Ag5Ca (space group F-43m)
functional: PET-OMat-S (machine-learned potential)
remark: without LO-TO splitting
highest zone-center phonon frequency: 226 cm-1

Y2HfInN (space group P4/mmm)
functional: PBEsol
bulk modulus: 109 GPa

Hf2Si (space group I4/mcm), -2% uniaxial strain along [110]
functional: PET-MAD-S 1.6 (machine-learned potential)
lowest optical phonon at the zone centre (negative if imaginary): 100.6 cm⁻¹

AuBa2Sb (space group Fm-3m), +1.5% biaxial strain in the (001) plane
functional: LDA
energy relative to the unstrained cell: 3.348 meV/atom
mean in-plane stress, positive in tension: 1.169 GPa